crystal	case	theory	remark	result
a free-standing (201) film of 8 cation layers cut from antipolar orthorhombic (Pbca) HfO2	indexed on a 10.0 × 5.2 × 5.0 Å cell, bare	r2SCAN on r2SCAN+rVV10 geometries	not checked against measurements	surface energy γ (mean of both faces) 1.7 J m-2; E − E(bulk monoclinic P21/c) 544.4 meV per cation; polymorph energy of the bulk from which the slab was cut, measured from the monoclinic (P21/c) bulk 44.1 meV per cation; unsigned vacuum potential jump ΔV_vac between opposite faces 0.00 eV
m-ZrO2 (011) slab in vacuum (P21/c, 7 cation layers)	clean surface	LDA on r2SCAN+rVV10 geometries	not checked against measurements	surface energy γ (mean of both faces) 1.9 J m-2; E − E(bulk monoclinic P21/c) 633.2 meV per cation; unsigned vacuum potential jump ΔV_vac between opposite faces 0.37 eV